Simulation summary

* Cu3RhCa4 (Pmm2): r2SCAN meta-GGA interband imaginary permittivity ε″ at 0.5 eV 57, interband imaginary permittivity ε″ at 0.75 eV 40, interband imaginary permittivity ε″ at 1 eV 26, interband imaginary permittivity ε″ at 1.25 eV 20, interband imaginary permittivity ε″ at 1.5 eV 15, interband imaginary permittivity ε″ at 2 eV 13
* ZnPd7 (Fm-3m): r2SCAN meta-GGA interband imaginary permittivity ε″ at 3 eV 9.7, interband imaginary permittivity ε″ at 5 eV 5.4
* Tl2Eu (P6_3/mmc): r2SCAN meta-GGA interband imaginary permittivity ε″ at 0.5 eV 44, interband imaginary permittivity ε″ at 0.75 eV 29, interband imaginary permittivity ε″ at 1 eV 30, interband imaginary permittivity ε″ at 1.25 eV 32, interband imaginary permittivity ε″ at 1.5 eV 38, interband imaginary permittivity ε″ at 2 eV 36
* Sn2AuLa5 (Pbam): r2SCAN meta-GGA interband imaginary permittivity ε″ at 3 eV 9.4, interband imaginary permittivity ε″ at 5 eV 7.2
* Zn2Rh3Zr3 (P6_3/mcm): r2SCAN meta-GGA interband imaginary permittivity ε″ at 3 eV 13, interband imaginary permittivity ε″ at 5 eV 9.0
* Al2GaAg5 (Pbam): r2SCAN meta-GGA interband imaginary permittivity ε″ at 3 eV 7.4, interband imaginary permittivity ε″ at 5 eV 4.0
* Ag2CuY (Cmcm): r2SCAN meta-GGA interband imaginary permittivity ε″ at 0.5 eV 40, interband imaginary permittivity ε″ at 0.75 eV 32, interband imaginary permittivity ε″ at 1 eV 41, interband imaginary permittivity ε″ at 1.25 eV 29, interband imaginary permittivity ε″ at 1.5 eV 20, interband imaginary permittivity ε″ at 2 eV 12
* YMgSi3 (Cmcm): r2SCAN meta-GGA interband imaginary permittivity ε″ at 3 eV 14, interband imaginary permittivity ε″ at 5 eV 8.7
* NpGa3 (Pm-3m): r2SCAN meta-GGA interband imaginary permittivity ε″ at 3 eV 14, interband imaginary permittivity ε″ at 5 eV 9.7
* Al2IrMgBa (P4/mmm): r2SCAN meta-GGA interband imaginary permittivity ε″ at 0.5 eV 7.4, interband imaginary permittivity ε″ at 0.75 eV 7.7, interband imaginary permittivity ε″ at 1 eV 6.7, interband imaginary permittivity ε″ at 1.25 eV 7.1, interband imaginary permittivity ε″ at 1.5 eV 8.0, interband imaginary permittivity ε″ at 2 eV 13
* Pt14PdTi (P4/mmm): r2SCAN meta-GGA interband imaginary permittivity ε″ at 0.5 eV 175, interband imaginary permittivity ε″ at 0.75 eV 101, interband imaginary permittivity ε″ at 1 eV 58, interband imaginary permittivity ε″ at 1.25 eV 42, interband imaginary permittivity ε″ at 1.5 eV 41, interband imaginary permittivity ε″ at 2 eV 28
* Cu8Mg3Sc (P3m1): r2SCAN meta-GGA interband imaginary permittivity ε″ at 0.5 eV 139, interband imaginary permittivity ε″ at 0.75 eV 63, interband imaginary permittivity ε″ at 1 eV 44, interband imaginary permittivity ε″ at 1.25 eV 27, interband imaginary permittivity ε″ at 1.5 eV 16, interband imaginary permittivity ε″ at 2 eV 15